Within r2SCAN+U, β-NiUO4 is found to have a theoretical specific capacity for lithium insertion of 73 mAh/g. Mn6Ga2N (space group Fm-3m) was studied in r²SCAN, where its max. atomic moment equals 3.14 μB, its μ_0M_s equals 0.00 T, its magnitude of the spin polarization at the Fermi level equals 0.00 % and its energy of the lowest non-ferromagnetic order relative to the ferromagnetic state equals -126 meV per magnetic atom. Within a fit to the RPA's screening (on r2SCAN's bands), AsS2 (space group P21) is found to have a screening parameter μ of 1.24 Å⁻¹. Within r²SCAN, the Dy2Ir2Sn (001) surface (space group C2/c) is found to have a work function φ of 3.5 eV. Within r²SCAN, an interstitial Be atom in Ta3Al2N (space group P4132) is found to have a difference in total cell magnetic moment (with minus without one interstitial Be atom) of 0.00 μB. Within r²SCAN, the neutral N vacancy in TaW4N6 (space group P63/mcm) (N-rich) is found to have a ΔEf of 3.0 eV. Within r2SCANh, LaSc7In24S48 (space group R3) is found to have a calculated band gap in the presence of spin-orbit coupling of 2.39 eV, a mass per unit volume of 4.45 g/cm^3 and an energy relative to the most stable decomposition products of 52 meV/atom. lithium zinc thiophosphate (space group I-4) was studied in r²SCAN, where its net spin moment equals 0.0 μB/atom. Pt2Se3 (space group R-3m) was studied in r2SCAN+rVV10, where its shear modulus equals 35 GPa and its elastic modulus equals 87 GPa. Within r2SCAN+U, Ti2VO4 (space group Fdd2) is found to have a formation energy from the elements of -2.8 eV atom⁻¹. Sr2Bi2S5 (space group Pnma) was studied in HSE06+D3, where its formation energy from the elements equals -1.3 eV atom⁻¹. Within r²SCAN, Chevrel-phase lanthanum molybdenum sulfide is found to have a bulk modulus K of 89 GPa.